Simulation summary

## LaMo5 (P4/mmm)
r²SCAN results
electronic density of states near the Fermi level (within about 0.2 eV): 0.958 states/eV per atom

## Sc2TiZnN (P4/mmm)
r²SCAN results
formation energy: -1.05 eV/atom

## RbKSe$_{5}$ (Cm, #8)
r²SCAN results
electron effective mass m*: 0.57 m_0

## ZnCAs$_{2}$ (R$\bar{3}$m, #166)
GGA-PBEsol results
volume: 20.7 Å^3/atom

## IrPdCuAl (F$\bar{4}$3m, #216), uniaxially strained by +0.5% along [110]
HSE results
lowest optical-branch frequency at the BZ center (negative for an imaginary mode): 157.9 cm⁻¹

## Sc$_{2}$Se (P6$_{3}$/mmc, #194)
GGA-PBEsol results
e-ph resistivity at 300 K (I ∥ ab): 102.1 micro-ohm cm
phonon-limited resistivity along the c axis at 300 K: 85.83 micro-ohm cm
e-ph coupling constant: 0.524
electron mean free path (EMFP) at 300 K: 1.595 nm

## Al$_{3}$PAs$_{2}$ (Pmm2, #25)
N12 results
formation energy: -0.38 eV/atom

## Nb$_{2}$NiSi$_{2}$ (Immm, #71)
HISS results
remark: without LO-TO splitting
top zone-centre optical mode: 506 cm⁻¹

## scandium antimonide (ScSb) (P6$_{3}$/mmc, #194), under 2 GPa pressure
LDA results
electronic density of states near the Fermi level (within about 0.2 eV): 0.252 states/eV per atom
mean magnitude of the group velocity on the Fermi surface: 5.231 10⁵ m/s

## Cd$_{4}$Hg$_{3}$S$_{6}$Se (R3m, #160), under 1 GPa pressure
r²SCAN results
volume: 25.7 Å^3/atom

## Cr$_{2}$Mn$_{3}$Al (P4/mmm, #123)
GGA-PBEsol results
volume: 11.1 Å^3/atom

## rock-salt GaAs (Fm-3m)
RPA@r²SCAN results
remark: doubtful: it includes the strain energy of another functional's geometry
formation energy: -0.03 eV/atom
lab value: GaAs (F-43m): formation enthalpy = -71 kJ/mol (298 K)